| formula | symmetry | case | method | remark | result |
|---|---|---|---|---|---|
| Pt-atom interstitial in amorphous SiCN:H film material with hydrogen concentration of 39 at.% | - | q = -1, ensemble mean over amorphous models, lowest-energy site in each | r2SCAN | this method missed its lab check; the glass is a bond-switching model | nearest-neighbor distance of Pt 2.00 angstrom |
| gaseous InCl2(hfac) | - | name: dichloro(hexafluoroacetylacetonato)indium | ωB97M-V//ωB97X-D3(BJ) | not checked against measurements | vertical IP 10.53 eV; adiabatic ionization energy 9.81 eV; vertical electron affinity 1.94 eV; electron affinity (adiabatic) 2.60 eV; vertical photodetachment energy of the anion 3.17 eV |
| titanium disilicide (TiSi2) | Cmcm | Pd diffusion by exchange with a vacancy, Ti-site substitution plus Ti vacancy, a < c < b cell convention, element-rich limits at the elemental phases or spontaneous vacancy onset, ignoring other compounds | optB86b-vdW on r2SCAN geometries | the same calculation in r2SCAN missed its lab check; diffusion in real samples may be far faster | activation energy for diffusion including vacancy formation in the titanium-rich limit 6.54 eV; activation energy for diffusion including vacancy formation in the silicon-rich limit 4.84 eV |
| SiHCl2 on iPr-amd-precovered Co/Si-terminated CoSi(100) (1.3 iPr-amd/nm²) | - | 1.56 nm² cell, iPr-amd: N,N'-diisopropylacetamidinate | r2SCAN+rVV10//rev-vdW-DF2 | the same calculation in rev-vdW-DF2 missed its lab check on clean surfaces; the slab's lower magnetic state isn't used; the clean surface's cell may differ in width | change in E_ads with respect to the pristine surface (positive = less strongly bound) -0.26 eV |
| InAlP2 (space group P-4m2) in which Mg replaces 3.12% of the In atoms (3.4×10²⁰ cm⁻³) | - | ordered alloy, neutral dopants in a periodic supercell, undoped r2SCAN lattice parameters, without SOC | r2SCAN | not checked against measurements | ΔEV on doping (host-core aligned) 0.027 eV; Bloch spectral weight of the VB edge 97 %; Mg character of the VBM 0.3 %; shift of the conduction band minimum on doping, referenced to the host atomic cores 0.029 eV; spectral weight PKm(k) of the conduction band edge state 99 %; percentage contribution of magnesium to the conduction band minimum (CBM) 0.2 % |
| In2O3 in the amorphous phase | - | In atom (bonded to 6 O; 3.39 Å from the defect) at an O vacancy with one H 3.3 Å away (charge -1; as H on metal; the missing O was bonded to 3 In; the metals nearest to the vacant site are In at 1.4 Å, In at 1.9 Å, In at 2.3 Å, In at 3.1 Å and In at 3.8 Å) | r2SCAN | such values missed their lab check, which had only other elements; a learned potential made the glass; metals trap two of the electrons, and in HSE06 such forms are almost never as stable as charge +1 | ¹¹⁵In quadrupolar coupling constant C_Q 275 MHz; EFG asymmetry parameter η 0.48 |
| Mo-atom interstitial in amorphous SiCN:H film material with hydrogen concentration of 21 at.% | - | q = 0, ensemble mean over amorphous models, lowest-energy site in each | PBEsol on r2SCAN geometries | not checked against measurements; the glass is a bond-switching model; the guest binds to a flaw of the glass in some cells; the glass settled further in some cells | E_sol vs. bulk Mo 0.83 eV; solution energy relative to a free molybdenum atom -6.28 eV |
| indium gallium oxide (amorphous, 1 In per 1 Ga) | - | O atom (bonded to 3 In; 3.12 Å from the defect) at an O vacancy holding one H (charge +1; as H on metal; the missing O was bonded to 2 In and 1 Ga; nearest metals Ga at 1.7 Å, In at 2.2 Å, In at 2.3 Å, In at 3.6 Å and In at 3.7 Å) | HSE06 on r2SCAN geometries | such values missed their lab check; a learned potential made the glass | C_Q (e²qQ/h) of ¹⁷O 6.09 MHz |
| Ru(PhEt)(chd) adsorbed on Ru(10-15) precovered with 5.9 CO per nm² | - | 1.69 nm² cell, PhEt: ethylbenzene, chd: 1,3-cyclohexadiene | rev-vdW-DF2 | this method missed its lab check on clean surfaces; a bond is so stretched that an adsorbate may be little more than its pieces; an adsorbate's ring lies on the surface, and has nearly left its metal | binding energy to the surface (negative if bound) -4.54 eV |
| IrAl(001)/PbZr0.5Ti0.5O3(001)/IrAl(001) capacitor (P4mm film, Ir-terminated electrodes) under short-circuit boundary conditions | - | 17 cation planes thick, ending in PbO, ordered alloy, CsCl-type IrAl strained to fit the film, abrupt single-domain model | r2SCAN+rVV10 | the same calculation in HSE06 missed its lab check; the electrode is strained by up to 5.7% | n-type Schottky barrier with polarisation pointing away from the interface 1.13 eV; n-type Schottky barrier with polarisation pointing towards the interface 1.32 eV; hole barrier Φh at the interface with negative bound polarization charge 1.66 eV; hole SBH at the interface on the head side of the polarization vector 1.48 eV |
| indium zinc oxide (amorphous, 1 In per 5 Zn) | - | H atom (neighbours Zn at 1.61 Å (which has 3 O), Zn at 1.68 Å (3 O), Zn at 2.13 Å (5 O); nearest O at 2.50 and 2.54 Å) at an O vacancy with one H 4.0 Å away (charge -1; as H on metal; the missing O was bonded to 4 Zn; the metals nearest to the vacant site are In at 1.9 Å, Zn at 2.0 Å, Zn at 2.0 Å, Zn at 2.0 Å and In at 3.2 Å) | HSE06 on r2SCAN geometries | such values missed their lab check, which had only other elements; a learned potential made the glass; it may ionize in a larger cell; metals trap two of the electrons, and in HSE06 such forms are almost never as stable as charge +1 | C_Q(²H) 0.091 MHz; EFG asymmetry parameter η 0.28 |
| in-plane diffusion of Re in the Σ3 (112)/[1-10] symmetric tilt GB of BCC Mo | - | - | r2SCAN | this method missed its lab check | segregation energy from the Mo lattice interior, most stable bulk site as reference (negative = stable segregation) -0.15 eV |